Calculated properties

| crystal | space group | case | method | ⁶⁹Ga quadrupole coupling constant [MHz] | N↑ − N↓ in the atom's Voronoi cell [electrons] |
|---|---|---|---|---|---|
| wurtzite GaN | P63mc | Mn on Ga's site next to Sc on Ga's site, charge -1, spin 5/2, about Cs symmetry, nucleus: Ga with 4 N at 1.90 to 1.96 Å, 3.18 Å from the atom with the most spin, mean of 2 alike | r²SCAN on HSE06 geometries | -12.4 | 0.011 |